{"formula": "Al(iPr-amd)(C2H5)2 adsorbed on Al/Cu-terminated θ-CuAl2(101)", "case": "iPr-amd: N,N'-diisopropylacetamidinate", "xc": "r²SCAN+rVV10//rev-vdW-DF2", "remark": "the same calculation in rev-vdW-DF2 missed its lab check on binding energies", "harmonic-oscillator adsorption free energy at 10 Pa, 200 °C [eV]": 0.47, "harmonic-oscillator adsorption free energy at 10 Pa, 300 °C [eV]": 0.81, "harmonic-oscillator adsorption free energy at 10 Pa, 400 °C [eV]": 1.14}
{"formula": "HfF₃ adsorbed on the Si-terminated HfSi(210) surface (b < c < a)", "xc": "optB88-vdW//rev-vdW-DF2", "remark": "the same calculation in rev-vdW-DF2 missed its lab check on binding energies", "harmonic-oscillator adsorption free energy at 10 Pa, 200 °C [eV]": -1.88, "harmonic-oscillator adsorption free energy at 10 Pa, 300 °C [eV]": -1.61, "harmonic-oscillator adsorption free energy at 10 Pa, 400 °C [eV]": -1.33}
{"formula": "CH₃N(CH₃)CH₂C(CH₃)O on Al/Cu-terminated η2-CuAl(001) (axis setting b < c < a)", "xc": "optB88-vdW//rev-vdW-DF2", "remark": "the same calculation in rev-vdW-DF2 missed its lab check on binding energies", "harmonic-oscillator adsorption free energy at 10 Pa, 200 °C [eV]": -1.38, "harmonic-oscillator adsorption free energy at 10 Pa, 300 °C [eV]": -1.05, "harmonic-oscillator adsorption free energy at 10 Pa, 400 °C [eV]": -0.72}
{"formula": "Al(CH₂CHCH₂)[N(CH₃)₂]2 adsorbed on Al-terminated Ni₂Al₃(101̄1)", "xc": "r²SCAN+rVV10//rev-vdW-DF2", "remark": "the same calculation in rev-vdW-DF2 missed its lab check on binding energies", "harmonic-oscillator adsorption free energy at 10 Pa, 200 °C [eV]": -1.96, "harmonic-oscillator adsorption free energy at 10 Pa, 300 °C [eV]": -1.60, "harmonic-oscillator adsorption free energy at 10 Pa, 400 °C [eV]": -1.23}
{"formula": "HCHO adsorbed on Al/Ru-terminated RuAl(110)", "xc": "RPBE//rev-vdW-DF2", "remark": "the same calculation in rev-vdW-DF2 missed its lab check on binding energies", "harmonic-oscillator adsorption free energy at 10 Pa, 200 °C [eV]": 0.37, "harmonic-oscillator adsorption free energy at 10 Pa, 300 °C [eV]": 0.63, "harmonic-oscillator adsorption free energy at 10 Pa, 400 °C [eV]": 0.89}
{"formula": "adsorbed N₂ on the Al-terminated ZrAl₃(110) slab in the D0₂₃ structure", "xc": "r²SCAN+rVV10//rev-vdW-DF2", "remark": "the same calculation in rev-vdW-DF2 missed its lab check on binding energies", "harmonic-oscillator adsorption free energy at 10 Pa, 200 °C [eV]": 0.57, "harmonic-oscillator adsorption free energy at 10 Pa, 300 °C [eV]": 0.82, "harmonic-oscillator adsorption free energy at 10 Pa, 400 °C [eV]": 1.07}